crystal	symmetry	functional	result
RbK2Mg3H9	R-3m	r²SCAN	electric field gradient (EFG) Vzz at rubidium nuclei 0.124 ×10²¹ V/m²; Rb-site field-gradient asymmetry parameter 0.00; Rb quadrupolar coupling constant CQ (absolute value) 0.401 MHz; highest NQR transition frequency for Rb 0.200 MHz; electric field gradient (EFG) Vzz at potassium nuclei 0.68 ×10²¹ V/m²; K-site field-gradient asymmetry parameter 0.00
CrF5	Pnma	r2SCAN+U+rVV10	average volume per atom 13.4 Å^3/atom